{"formula": "Ge(100)-(2×1), with one SH and one H on each dimer, and every SH on the same side of the row", "case": "recoil ejection of SH from the surface, SH launched as a whole with 3.325 eV along the outward normal, its S having 1 bond to surface Ge and lying 0.23 Å below the outermost atom, 1.28 nm² surface cell, T = 0 K, single trajectory", "xc": "r²SCAN molecular dynamics", "largest displacement in the slab (as the SH comes clear) [Å]": 0.54}
{"formula": "gas-phase dissociative electron attachment e⁻ + SeH(NEtMe) → Se(NEtMe) + H⁻", "xc": "PBE0-D3(BJ)//ωB97X-D3(BJ)", "remark": "not checked against measurements", "thermochemical threshold energy at 0 K [eV]": 2.03}
{"formula": "reaction C2F3I(g) + e⁻ → CF2CI(g) + F⁻(g)", "case": "parent molecule: trifluoroiodoethylene", "xc": "r²SCAN-D4//ωB97X-D3(BJ)", "remark": "not checked against measurements", "thermochemical threshold energy at 0 K [eV]": 1.47}
{"formula": "4H-silicon carbide", "sg": "P6_3mc, No. 186", "case": "W_i, total spin moment of 0 μB in the +2 charge state and 1 μB in the +1 charge state", "xc": "DD-r²SCAN", "remark": "such values missed their lab check", "relaxation energy (charge +2, from the geometry of charge +1) [eV]": 0.43, "Huang Rhys factor (charge +2, from the geometry of charge +1)": 15, "effective phonon energy (charge +2, along the +2/+1 configuration coordinate) [meV]": 24, "relaxation energy (charge +1, from the geometry of charge +2) [eV]": 0.45, "Huang Rhys factor (charge +1, from the geometry of charge +2)": 13, "effective phonon energy (charge +1, along the +2/+1 configuration coordinate) [meV]": 30}
{"formula": "amorphous oxide of In and Ga in the atomic ratio 1:2", "case": "Ga atom (bonded to 5 O; to 6 O without the defect; 3.67 Å from the defect) at an O vacancy (charge +2; the missing O was bonded to 2 In and 1 Ga; nearest metals Ga at 2.1 Å, In at 2.4 Å, In at 2.7 Å, Ga at 3.0 Å and Ga at 3.4 Å)", "xc": "LAK on r²SCAN geometries", "remark": "such values missed their lab check; a learned potential made the glass", "quadrupole coupling C_Q of ⁷¹Ga [MHz]": -22.8}
{"formula": "bare GaAs(110)", "case": "band of the Ga-Cl stretch of Cl bonded to Ga (one mode per cell) at the reacting site after the step HfCl4 → HfCl3* + Cl*, 1.4 nm² cell", "xc": "PBEsol", "remark": "the product may have lower forms", "mean length of the stretching bonds [Å]": 2.194}
{"formula": "gas-phase dissociative electron attachment e⁻ + SiF4(NHMe2) → SiF3(NHMe2)⁻ (as loosely held pieces) + F", "xc": "PBE0-D3(BJ)//ωB97X-D3(BJ)", "remark": "not checked against measurements", "thermochemical threshold energy at 0 K [eV]": 4.64}
{"formula": "sinoite (disilicon dinitride oxide)", "case": "(Va_N–O_N) defect complex, charge -1, spin 1/2, about C1 symmetry, nucleus: Si with 1 O at 1.64 Å and 3 N at 1.69 to 1.75 Å, 3.31 Å from the atom with the most spin", "xc": "HSE06", "net spin on the atom (in its Voronoi cell) [electrons]": 0.021, "net s spin on the atom (in its PAW sphere) [electrons]": 0.006, "net p spin on the atom (in its PAW sphere) [electrons]": 0.008, "net d spin on the atom (in its PAW sphere) [electrons]": 0.002}
{"formula": "InGaZnO4 (amorphous, low density, 4.75 g/cm³)", "case": "Ga atom (with a share of the trapped electrons; neighbours O at 1.82, 1.91 and 2.03 Å; nearest metal Zn at 2.49 Å; 2.35 Å from the defect) at an O vacancy (charge 0; the missing O was bonded to 2 Ga and 1 Zn; nearest metals Ga at 2.1 Å, Ga at 2.4 Å, Zn at 2.6 Å, In at 3.6 Å and In at 3.6 Å)", "xc": "LAK ΔSCF on r²SCAN geometries", "remark": "not checked against measurements; a learned potential made the glass", "core-level Ga 2p binding-energy shift (relative to its element's mean in the defect-free film) [eV]": -0.03}
{"formula": "electron-induced cleavage of a free NbF5(NH3) molecule into neutral NbF5, the NH3⁺ fragment ion and 2 outgoing electrons", "xc": "ωB97M-V//ωB97X-D3(BJ)", "remark": "not checked against measurements", "thermochemical threshold energy at 0 K [eV]": 11.31}
{"formula": "aluminum nitride (AlN)", "case": "interstitial Ta (Ta_i) diffusion, path: the lowest for long-range travel within one plane, charge +2", "xc": "r²SCAN", "remark": "the supercell may bias an open shell's anisotropy; not checked against measurements", "lowest principal value of the saddle's elastic dipole less the ground state's orientation average (positive if it expands the crystal) [eV]": -7.7, "middle principal value of the saddle's elastic dipole less the ground state's orientation average (positive if it expands the crystal) [eV]": -1.3, "highest principal value of the saddle's elastic dipole less the ground state's orientation average (positive if it expands the crystal) [eV]": 7.3}
{"formula": "an interstitial O2 molecule in amorphous In-Ga-Zn oxide (In:Ga:Zn = 2:3:1)", "case": "at a site beside a void where it rests at charge 0 as a triplet O2 molecule, with O bonded to In at 2.53 Å, and O bonded to no metal", "xc": "HSE06 (relaxed in HSE06)", "remark": "a learned potential made the glass; not checked against measurements, and a related check on crystals missed; one site in one model", "transition level below conduction band (0/-2) [eV]": 0.84, "transition level below conduction band (0/-1) [eV]": 0.99, "transition level below conduction band (-1/-2) [eV]": 0.69}
{"formula": "the aqueous conversion of [Ta(C2H3O2)(OH)5]⁻ (octahedral, singlet, ligand bound by 1 carboxyl O) to [TaO(C2H3O2)(OH)3]⁻ (octahedral, singlet, ligand bound by 2 carboxyl O)", "case": "balanced by liquid water; ligand, in any protonation state: acetate", "xc": "LC-ωPBE-D3(BJ)/SMD//B3LYP-D4 with no outer waters", "remark": "not checked against measurements", "standard Gibbs energy change at 25 °C [kJ/mol]": -5.1}
{"formula": "reaction between AlH2 and Ni(tmeda)Cl2 giving AlH2Cl and Ni(tmeda)Cl on the Al/Ni-terminated (110) facet of NiAl (all species adsorbed)", "case": "tmeda: tetramethylethylenediamine", "xc": "rev-vdW-DF2", "remark": "this method missed its lab check; the saddle is only one stage's, and another may be higher; DFT didn't follow the whole path", "activation barrier from the separately adsorbed reactants [eV]": 0.17}
{"formula": "tantalum mononitride (TaN)", "sg": "P-6m2, No. 187", "case": "WC prototype, fully relaxed shear in the (10-10)[-12-10] slip system", "xc": "r²SCAN", "volume change (at 1.4% shear strain) [%]": 0.0, "volume change (at 3.5% shear strain) [%]": 0.1, "volume change (at 7% shear strain) [%]": 0.2, "volume change (at 10.5% shear strain) [%]": 0.5, "volume change (at 14% shear strain) [%]": 0.8, "volume change (at 17.5% shear strain) [%]": 1.2}
{"formula": "amorphous SiO2 with 4.1 OH per nm², carrying the product of O-H* + RuCpEt(CO)2 → O-Ru(C5H5)(CO)2* + C2H6", "case": "reaction Ru(C5H5)(CO)2* + H2 → RuH(C5H5)(CO)2* + H* (with that H on an atom that held the fragment, and then RuC7H6O2 leaves to the gas), 1.45 nm² cell, gas at 10 Pa", "xc": "transition-state theory on ωB97M-V//r²SCAN+rVV10", "remark": "not checked against measurements; an upper limit; one patch of a glass that a learned potential made; the precursor's own reaction is doubtful; the slab has a lower form", "log10 of the net rate per site in s⁻¹, ignoring competing reactions (150 °C)": -10.0, "log10 of the net rate per site in s⁻¹, ignoring competing reactions (250 °C)": -7.4, "log10 of the net rate per site in s⁻¹, ignoring competing reactions (350 °C)": -5.6, "log10 of the net rate per site in s⁻¹, ignoring competing reactions (450 °C)": -4.3}
{"formula": "H3PO4-induced Si–O scission of Si(NHSiH3)(OSiH3)(OH)-OSiH3 (SiON cluster model) in water", "case": "associative attack at 1 molar etchant, with 3 more water molecules included explicitly", "xc": "ωB97M-V/SMD//B3LYP-D4", "remark": "this method missed its lab check; no saddle was found, so a constrained structure stands in for it", "Gibbs energy of the first transition state relative to the separated reactants (Si-O forms, 25 °C) [kJ/mol]": 54.4}
{"formula": "TaB", "sg": "Cmcm", "case": "r2SCAN structure, axes c < a < b", "xc": "r²SCAN", "ballistic conductance per area (across the (001) plane) [×10¹⁵ S/m²]": 0.560, "ballistic conductance per area (across the (100) plane) [×10¹⁵ S/m²]": 0.446, "ballistic conductance per area (across the (010) plane) [×10¹⁵ S/m²]": 0.554, "ballistic conductance per area (across the (110) plane) [×10¹⁵ S/m²]": 0.462, "ballistic conductance per area (across the (101) plane) [×10¹⁵ S/m²]": 0.489, "ballistic conductance per area (across the (011) plane) [×10¹⁵ S/m²]": 0.561}
{"formula": "H at an interstitial site in amorphous In-Zn oxide (In:Zn = 2:1 at. ratio)", "case": "sample mean", "xc": "DD-PBE0 + transition-state theory with r²SCAN prefactors", "remark": "a learned potential made the glass; the activation energy is too high, to judge by measurements", "log10 of the defect's diffusivity in cm²/s (charge +1, at 100 °C)": -18.8, "log10 of the defect's diffusivity in cm²/s (charge +1, at 200 °C)": -15.1, "log10 of the defect's diffusivity in cm²/s (charge +1, at 300 °C)": -12.7, "log10 of the defect's diffusivity in cm²/s (charge +1, at 400 °C)": -11.0}
{"formula": "atomic Cl adlayer on Al-terminated Al3Ti(110)", "case": "cell cross-section 1.4 nm^2", "xc": "RPBE//rev-vdW-DF2", "remark": "not checked against measurements; lies above a mixture of thinner and denser layers in rev-vdW-DF2", "mean formation energy per adsorbate (5.7 per nm², against Cl2(g)) [eV]": -1.92}
{"formula": "reaction SnClI(g) + e⁻ → SnI(g) + Cl⁻(g)", "xc": "PBE0-D3(BJ)//ωB97X-D3(BJ)", "remark": "not checked against measurements", "thermochemical threshold energy at 0 K [eV]": 0.29}
{"formula": "Ru(CO)3 + SiH4 → RuH(SiH3)(CO)3 (gas phase, oxidative addition)", "xc": "collision theory for hard spheres 5 Å across", "remark": "not checked against measurements; no saddle was found, and the real rate may be far lower; may be far slower at low pressure", "log10 of an upper bound on the rate constant in cm³ molecule⁻¹ s⁻¹ (100 °C, high-pressure limit)": -9.4, "log10 of an upper bound on the rate constant in cm³ molecule⁻¹ s⁻¹ (200 °C, high-pressure limit)": -9.3, "log10 of an upper bound on the rate constant in cm³ molecule⁻¹ s⁻¹ (300 °C, high-pressure limit)": -9.3, "log10 of an upper bound on the rate constant in cm³ molecule⁻¹ s⁻¹ (400 °C, high-pressure limit)": -9.2}
{"formula": "Pt(MeCp)Me3 adsorbed on amorphous Si3N4 with 4.3 NH2 and 4.3 NH per nm²", "case": "non-dissociative adsorption, θ = 0.86 nm⁻²", "xc": "r²SCAN+rVV10", "remark": "one small patch, and a learned potential made the glass; the surface is metastable, as it has a lower form", "net Bader charge on the adsorbate [e]": -0.03, "vacuum level shift on adsorption [eV]": 0.28}
{"formula": "In-site Ag in free-standing InSe single layer", "xc": "HSE06", "remark": "a charge is only barely stable", "most stable charge with Fermi level in mid gap [e]": 0.00, "highest stable charge [e]": 0.00, "lowest stable charge [e]": -2}